[GGA-PBEsol] CuInP2S6-type monolayer of CuInP2S6 at the transition state of uniform polarization reversal, the polar form is taken with its dipole pointing up, doped by two symmetric gates, carriers at 300 K, atoms held fixed (remark: not checked against measurements): electronic free energy relative to its polar form with 10×10¹³ holes per cm² = 44.33 meV per 10-atom cell, electronic free energy relative to its polar form with 3×10¹³ holes per cm² = 158.93 meV per 10-atom cell, electronic free energy relative to its polar form with 1×10¹³ holes per cm² = 197.45 meV per 10-atom cell, electronic free energy relative to its polar form with no carriers = 217.54 meV per 10-atom cell, electronic free energy relative to its polar form with 1×10¹³ electrons per cm² = 216.62 meV per 10-atom cell, electronic free energy relative to its polar form with 3×10¹³ electrons per cm² = 212.11 meV per 10-atom cell
[r2SCAN+rVV10] a CuInP2S6-type monolayer of CuInP2Se6 at the transition state of uniform polarization reversal, the polar form is taken with its dipole pointing up, doped by two symmetric gates, carriers at 300 K, atoms held fixed (remark: not checked against measurements): electronic free energy relative to its polar form with 10×10¹³ holes per cm² = -63.02 meV per 10-atom cell, electronic free energy relative to its polar form with 3×10¹³ holes per cm² = 56.53 meV per 10-atom cell, electronic free energy relative to its polar form with 1×10¹³ holes per cm² = 95.48 meV per 10-atom cell, electronic free energy relative to its polar form with no carriers = 115.50 meV per 10-atom cell, electronic free energy relative to its polar form with 1×10¹³ electrons per cm² = 113.91 meV per 10-atom cell, electronic free energy relative to its polar form with 3×10¹³ electrons per cm² = 108.73 meV per 10-atom cell